First-principles data

compound	system	method	remark	result
amorphous Ga-Zn-O with Ga:Zn = 5:1	Ga atom (bonded to 5 O; to 4 O without the defect; 2.49 Å from the defect) at interstitial H (charge -1; as a hydroxyl; nearest metals Ga at 2.4 Å, Ga at 2.5 Å, Zn at 2.8 Å, Ga at 2.9 Å and Ga at 3.0 Å)	HSE06 on r2SCAN geometries	such values missed their lab check; a learned potential made the glass; metals trap two of the electrons; includes a lasting rearrangement of the glass	quadrupole coupling C_Q of ⁷¹Ga 11.0 MHz
amorphous In-Ga-O with In:Ga = 1:2	Ga atom (bonded to 5 O; 3.94 Å from the defect) at an O vacancy holding one H (charge +1; as H on metal; the missing O was bonded to 1 In and 2 Ga; nearest metals Ga at 1.9 Å, In at 2.2 Å, Ga at 2.3 Å, Ga at 3.1 Å and Ga at 3.7 Å)	r²SCAN	such values missed their lab check; a learned potential made the glass	quadrupole coupling C_Q of ⁷¹Ga 16.6 MHz; field-gradient asymmetry η 0.40
amorphous indium gallium zinc oxide with an atomic ratio of In:Ga:Zn = 1:4:1	Ga atom (bonded to 4 O; 2.47 Å from the defect) at interstitial H (charge -1; as a hydroxyl; nearest metals Ga at 2.5 Å, Ga at 2.7 Å, In at 2.7 Å, In at 2.7 Å and Zn at 2.8 Å)	LAK on r2SCAN geometries	such values missed their lab check; a learned potential made the glass; metals trap two of the electrons, and in HSE06 such forms are almost never as stable as charge +1; includes a lasting rearrangement of the glass	quadrupole coupling C_Q of ⁷¹Ga 10.8 MHz
amorphous In-Ga-Zn oxide (In:Ga:Zn = 3:2:1)	Ga atom (bonded to 4 O at 1.82 to 1.89 Å) (the higher in coupling of 2 such), defect-free, quenched sample 5	HSE06 on r2SCAN geometries	such values missed their lab check; a learned potential made the glass; the sign means little, as η is near 1	quadrupole coupling C_Q of ⁷¹Ga -11.3 MHz
amorphous Ga2O3	Ga atom (bonded to 6 O at 1.92 to 2.16 Å), defect-free, quenched sample 5	r²SCAN	such values missed their lab check; a learned potential made the glass	quadrupole coupling C_Q of ⁷¹Ga 13.8 MHz; field-gradient asymmetry η 0.34
amorphous Ga-Zn oxide (Ga:Zn = 1:1)	Ga atom (bonded to 4 O; 3.98 Å from the defect) at an O vacancy holding two H (charge +2; as one H on metal and a hydroxyl; the missing O was bonded to 1 Ga and 2 Zn; nearest metals Ga at 1.7 Å, Zn at 2.1 Å, Zn at 2.1 Å, Zn at 2.9 Å and Zn at 3.8 Å)	LAK on r2SCAN geometries	such values missed their lab check; a learned potential made the glass	quadrupole coupling C_Q of ⁷¹Ga 13.8 MHz
amorphous In-Ga-O with In:Ga = 1:5	Ga atom (bonded to 4 O; 3.00 Å from the defect) at interstitial H (charge +1; as a hydroxyl; nearest metals Ga at 2.3 Å, Ga at 2.5 Å, In at 2.5 Å, Ga at 2.6 Å and Ga at 3.0 Å)	r²SCAN	such values missed their lab check; a learned potential made the glass	quadrupole coupling C_Q of ⁷¹Ga 17.3 MHz; field-gradient asymmetry η 0.15
amorphous Ga-Zn oxide (Ga:Zn = 2:1)	Ga atom (with a share of the trapped electrons; neighbours O at 1.85, 1.90 and 1.93 Å; nearest metal Ga at 2.53 Å; 3.07 Å from the defect) at an O vacancy holding one H (charge -1; as H on metal; the missing O was bonded to 2 Ga and 1 Zn; nearest metals Ga at 1.8 Å, Ga at 1.9 Å, Ga at 3.1 Å, Ga at 3.1 Å and Zn at 3.3 Å)	HSE06 on r2SCAN geometries	such values missed their lab check; a learned potential made the glass; metals trap two of the electrons	quadrupole coupling C_Q of ⁷¹Ga 15.4 MHz; field-gradient asymmetry η 0.62
amorphous indium gallium zinc oxide with an atomic ratio of In:Ga:Zn = 1:2:1	Ga atom (bonded to 4 O; 3.61 Å from the defect) at an O vacancy (charge +2; the missing O was bonded to 1 In, 1 Ga and 1 Zn; nearest metals Zn at 2.4 Å, Ga at 2.8 Å, In at 2.9 Å, Ga at 3.1 Å and Ga at 3.2 Å)	LAK on r2SCAN geometries	such values missed their lab check; a learned potential made the glass	quadrupole coupling C_Q of ⁷¹Ga 9.7 MHz